First-principles data

According to PET-OMat-S (machine-learned potential), the Mg-In compound Mg2In [Immm] has a lowest zone-center optical phonon frequency (negative if imaginary) of 93.74 cm⁻¹.
According to r2SCAN, CV2 [P-3m1] (-1.2% uniaxial strain along [11-20]) has a lowest zone-center optical phonon frequency (negative if imaginary) of 215.1 cm⁻¹.